Crystal; Space group; Method; θ_D from elastic constants [K]
N3Sc2Zr; Immm, #71; HSE06; 847.4
PdAu2In; P4/mmm; PBEsol; 186.3
Cd4SnTe5; Immm, #71; PBEsol; 210.9
BeCd3S2Se2; R3m, #160; PBEsol; 226.4